compound & symmetry & functional & range-separation parameter [Å⁻¹] \\
\hline
orthorhombic aluminium orthoborate & #63 & a fit to the RPA's screening (on r²SCAN's bands) & 1.52 \\